First-principles data

Task: estimate the r²SCAN+U result for BaFe₂P₂O₇F₂ (space group Pmmn, no. 59).
Answer: percent change in lattice parameter a per 1% change in volume 0.10, Δb/b (%) per 1% ΔV/V 0.39 and relative change in cell parameter c (%) for a relative volume change of 1% 0.50